{"compound": "ordered SnS0.5Se1.5", "space_group": "No. 2", "method": "r2SCAN+rVV10", "remark": "doubtful", "m_h* (harmonic average over directions) [m_e]": 1.137}
{"compound": "Ba3SSe2", "space_group": "No. 15", "method": "r2SCAN", "m_h* (harmonic average over directions) [m_e]": 0.566}
{"compound": "gallium antimonate", "space_group": "No. 216", "method": "r2SCAN", "remark": "doubtful", "m_h* (harmonic average over directions) [m_e]": 2.578}
{"compound": "AlGaHgS3Se", "space_group": "No. 1", "method": "MVS", "remark": "doubtful", "m_h* (harmonic average over directions) [m_e]": 0.592}